Calculated properties

At the PET-OMat-S (machine-learned potential) level, Ni on the Ir site in Ir1 Nb3 in No. 223 (1/8 substitution) shows a substitutional energy of 1.51 eV.
According to DFT-HSE06, the (100) surface of Sr4SbTe2Cl in I4/mmm (6.5 Å film) has a γ_surf of 0.29 J/m2.
At the DFT-HSE06 level, pucherite (BiVO4) shows a calculated VBM–CBM gap of 3.86 eV.
At the DFT-HSE06 level, a (100) slab of Fe1 Hf4 in No. 87 (t_film = 7.7 Å) shows a vacuum work function of 3.49 eV.